We ran GGA-PBEsol on a neutral Cs vacancy (VCs) in NaCl-type cesium chloride (32-atom cell, Cs-rich) and found that its defect formation energy is 5.21 eV.

When a neutral B vacancy (VB) in AlB2-type titanium diboride (24-atom cell, B-rich) is calculated with MACE-MPA-0 (machine-learned potential), the defect formation energy is 2.77 eV.

When a neutral N vacancy (VN) (site 2 of 8) in GeSi2N4 [#6] (28-atom cell, from the pure elements) is calculated with GGA-PBE, the defect formation energy is 3.90 eV.

We ran GGA-PBEsol on a neutral Sb vacancy (VSb) in ordered AlSb0.5As0.5 [#115] (32-atom cell, from the pure elements) and found that its defect formation energy is 2.72 eV.

When a neutral native Hf interstitial (Hf_i) in tetragonal hafnium oxide (48-atom cell, O-rich) is calculated with MACE-MPA-0+D3(BJ) (machine-learned potential), the defect formation energy is 14.24 eV.

We ran PET-MAD-S 1.6 (machine-learned potential) on a neutral Ca vacancy (VCa) in CaNa4CS [#187] (28-atom cell, from the pure elements) and found that its defect formation energy is 1.11 eV.

When a neutral Ta-on-As antisite (TaAs) in TaAs (tantalum arsenide) [#109] (36-atom cell, As-rich) is calculated with GGA-PBE (remark: doubtful: it includes the strain energy of another functional's geometry), the defect formation energy is 5.30 eV.

We ran GGA-PBEsol on a neutral N vacancy (VN) (next to 3 In and 3 Sc) in InSc2N3 [#164] (24-atom cell, from the pure elements) and found that its defect formation energy is 2.31 eV.

When a neutral Sb vacancy (VSb) (site 1 of 4) in ordered Sb2Se0.5Te2.5 [#1] (30-atom cell, from the pure elements) is calculated with PBE+D3(BJ) (remark: doubtful), the defect formation energy is 1.45 eV.

We ran MACE-MPA-0 (machine-learned potential) on a neutral N vacancy (next to 4 Nb and 2 Ti) in Ti3NbN4 [P4/mmm] (32-atom cell, from the pure elements) and found that its defect formation energy is 1.21 eV.

We ran GGA-PBE on a neutral Cd vacancy (site 3 of 4) in Cd4Hg2SSe5 [Cm] (36-atom cell, from the pure elements) and found that its defect formation energy is 3.16 eV.

When a neutral Ti vacancy (VTi) in 1T-titanium ditelluride [#164] (27-atom cell, Te-rich) is calculated with rev-vdW-DF2, the defect formation energy is 1.22 eV.

We ran GGA-PBEsol on a neutral In vacancy in Cu2GaInO4 [P-3m1] (32-atom cell, from the pure elements) and found that its defect formation energy is 5.58 eV.

We ran GGA-PBEsol on a neutral N vacancy (VN) (next to 3 Si) in ordered Ge1.5Si1.5N4 [#146] (28-atom cell, from the pure elements) (remark: doubtful) and found that its defect formation energy is 5.22 eV.

When a neutral As vacancy (VAs) (7-fold site) in ZrAs2 (zirconium diarsenide) [#62] (24-atom cell, As-rich) is calculated with DFT-LDA, the defect formation energy is 2.67 eV.

We ran SevenNet-l3i5+D3(BJ) (machine-learned potential) on neutral F at an interstitial site (F_i) in GaAlB4N6 [#6] (24-atom cell, from the pure elements) and found that its defect formation energy is 1.10 eV.

When a neutral Al vacancy (VAl) (next to 3 As and 1 P) in ordered AlP0.25As0.75 [#38] (64-atom cell, from the pure elements) is calculated with r²SCAN, the defect formation energy is 5.05 eV.

When a neutral native O interstitial (O_i) in Ba2OS [#166] (28-atom cell, from the pure elements) is calculated with SevenNet-0 (machine-learned potential), the defect formation energy is -0.84 eV.

When a neutral As-on-B antisite (site 9 of 9) in B12P6As3BiSb2 [Pm] (24-atom cell, from the pure elements) is calculated with GGA-PBEsol (remark: doubtful: the cell, or its vacuum, may be too small for this result), the defect formation energy is 2.88 eV.

When neutral Li at an interstitial site (Li_i) in Al4ZnMgO8 [#216] (28-atom cell, from the pure elements) is calculated with GGA-PBEsol, the defect formation energy is 3.21 eV.

When a neutral V-on-Mo antisite in MoVS2Te2 [P3m1] (24-atom cell, from the pure elements) is calculated with DFT-LDA (remark: doubtful: it includes the strain energy of another functional's geometry), the defect formation energy is -0.02 eV.

When a neutral Mn-on-Ni antisite (MnNi) (next to 4 Mn and 8 Ni) in Ni6CoMn [#123] (32-atom cell, from the pure elements) is calculated with GGA-PBEsol, the defect formation energy is 0.68 eV.

When a neutral Sn-on-Pt antisite (SnPt) in SnPtCdLi [#216] (32-atom cell, from the pure elements) is calculated with DFT-LDA (remark: doubtful: it includes the strain energy of another functional's geometry), the defect formation energy is 2.04 eV.

We ran r2SCAN+D3(BJ) on a neutral S vacancy (VS) in MoWS2Te2 [#187] (24-atom cell, from the pure elements) (remark: doubtful: it includes the strain energy of another functional's geometry) and found that its defect formation energy is 4.09 eV.

When a neutral Co vacancy (VCo) in CoSbS (cobalt antimony sulfide) [#198] (24-atom cell, from the pure elements) is calculated with PET-OMat-S (machine-learned potential), the defect formation energy is 1.91 eV.

We ran GGA-PBE on a neutral Li vacancy (VLi) in Nb2LiNaO6 [#146] (40-atom cell, from the pure elements) and found that its defect formation energy is 4.78 eV.

We ran SCAN on a neutral Pt-on-Pd antisite in PtPdSi2 [P21/m] (32-atom cell, from the pure elements) (remark: doubtful: it includes the strain energy of another functional's geometry) and found that its defect formation energy is -0.41 eV.

When neutral O at an interstitial site (O_i) in ordered MoS1.5Se0.5 [#156] (24-atom cell, from the pure elements) is calculated with revTPSS (remark: doubtful: it includes the strain energy of another functional's geometry), the defect formation energy is 1.83 eV.

When a neutral N vacancy (VN) (site 6 of 6) in Sn2Ge3SiN8 [#8] (28-atom cell, from the pure elements) is calculated with TPSS (remark: doubtful: it includes the strain energy of another functional's geometry), the defect formation energy is 1.62 eV.

We ran r²SCAN on a neutral Ni-on-Zn antisite (NiZn) in L21 ZnNi2Ge (32-atom cell, from the pure elements) and found that its defect formation energy is 0.04 eV.

We ran DFT-LDA on a neutral Ga-on-B antisite (GaB) (site 1 of 2) in Al3GaB2N6 [#8] (36-atom cell, from the pure elements) (remark: doubtful: it includes the strain energy of another functional's geometry) and found that its defect formation energy is 0.78 eV.

When a neutral Li-on-In antisite (LiIn) in β-NaFeO2-type lithium indium diselenide (32-atom cell, from the pure elements) is calculated with GGA-PBEsol (remark: doubtful: it includes the strain energy of another functional's geometry), the defect formation energy is 2.05 eV.